Simulation summary

InxAl1−xAs (x = 0.0625)/Ge, coherently strained to (110)-oriented GaAs by HSE06 with spin–orbit coupling => valence band lineup (In0.0625Al0.9375As measured from Ge) -1.156 eV, calculated Eg(In0.0625Al0.9375As) 1.897 eV, calculated Eg(Ge) 0.711 eV
crystalline HfWC2 deposited on a-HfSiO4, interfacial oxygen 7 nm⁻² by r2SCAN (remark: a learned potential made the glass) => electrode work function (WF) after interface cleavage 5.026 eV
Ga2Se3(010)/cubic GaN(110) junction by r2SCAN+rVV10 with HSE06 band edges => valence band lineup (Ga2Se3 measured from GaN) 0.63 eV, conduction band lineup (Ga2Se3 measured from GaN) -0.32 eV
crystalline IrRe deposited on a-Al2O3, interfacial oxygen 7 nm⁻² by r2SCAN (remark: a learned potential made the glass) => electrode work function (WF) after interface cleavage 6.128 eV, rigid work of separation 1.396 J/m2
TaAl3 deposited on 4H-SiC(0001) by r2SCAN with HSE06 band edges (remark: this method failed its lab check) => Ec − EF at the interface 1.40 eV, EF − Ev at the interface 1.74 eV
1L MoS2 supported on Au(100) by r2SCAN+rVV10 => unrelaxed W_sep 0.723 J/m2, vertical distance between the monolayer and the surface 2.682 Å, contact work function 5.196 eV, shift of the vacuum level caused by the 2D overlayer -0.306 eV
monolayer PtTe2 on Bi(0001) by r2SCAN+rVV10 => unrelaxed W_sep 0.359 J/m2, vertical distance between the monolayer and the surface 3.104 Å, contact work function 4.164 eV, shift of the vacuum level caused by the 2D overlayer 0.169 eV
YF3(010) covered by ThTe(110) by r2SCAN+rVV10 (remark: this method failed a lab check: work of separation) => work of interfacial separation 0.50 J/m2